DFT results

crystal & space group & case & functional & remark & result \\
\hline
AuBC4N4 & P-43m, cubic & - & PBEsol & - & volume 17.9 Å3/atom \\
Ti6In2O & P-3m1, trigonal & - & HISS & doubtful: the cell is unstable against strain in DFT & bulk modulus K 143 GPa \\
Sr2IrGa & R3m & - & r2SCAN & - & density 5.503 g/cm3; average nearest-neighbor distance 2.863 Å; cell parameter a 4.306 Å; Ir-site bond length averaged over the 3 nearest neighbours 2.486 Å \\
BaPt4Mg & F-43m, cubic & - & HSE06 & - & density of states within about 0.2 eV of the Fermi energy 0.719 states/eV per atom; G_VRH 34.77 GPa; Hill-averaged Young's modulus 96.01 GPa; c11 189.2 GPa; c12 106.4 GPa; c44 30.95 GPa \\
MgGa2GeN4 & I-42m & -1.5% uniaxial strain along [001] & BEEF-vdW & - & E(ε) − E(0) 1.067 meV per atom; uniaxial stress (tension positive) -1.819 GPa \\
MgGeF6 & Fm-3m & on the lattice of MgTiF6 & PBEsol & - & minimum optical phonon frequency ω_min at the Γ point (imaginary modes negative) 44.89 cm⁻¹; direction-averaged optical dielectric constant 1.948; directionally averaged long-wavelength refractive index 1.396; ne − no 0.000 \\
InSiCN & P3m1, trigonal & - & HSE06 & - & theoretical minimum direct band gap 2.651 eV \\
MgZn5S2Se2Te2 & C2 & - & PBEsol & doubtful & static relative permittivity 10.1 \\
ZrAuCu2 & Pmm2, orthorhombic & - & WC & - & volume 15.5 Å3/atom \\
LiAg2Si & Fm-3m, cubic & - & WC & - & minimum optical phonon frequency ω_min at the Γ point (imaginary modes negative) 107.0 cm⁻¹ \\
ZrN (zirconium mononitride) & P-62m, hexagonal & - & LDA & - & minimum optical phonon frequency ω_min at the Γ point (imaginary modes negative) 157.6 cm⁻¹ \\
MgZnGeSe2S2 & C2 & - & SevenNet-l3i5 (machine-learned potential) & - & bulk modulus K 35 GPa \\
BaSrTe2 & R3m, rhombohedral & - & PBEsol+D3(BJ) & - & reciprocal of the direction-averaged inverse hole effective mass 0.311 m_e; G_VRH 18.45 GPa; Hill-averaged Young's modulus 47.88 GPa; c11 55.74 GPa; c12 30.80 GPa \\
ZrTi3O2S2 & P3m1, trigonal & - & HSE12s & - & volume 12.5 Å3/atom \\
bulk Janus 3R-MoSSe & - & -1.5% biaxial strain in the (0001) plane & HSE06+D3(BJ) & - & theoretical minimum direct band gap 2.246 eV \\
Lu2Ga & I4/mmm & - & SCAN & - & density of states within about 0.2 eV of the Fermi energy 0.670 states/eV per atom; Fermi velocity averaged over the Fermi surface 3.631 10⁵ m/s \\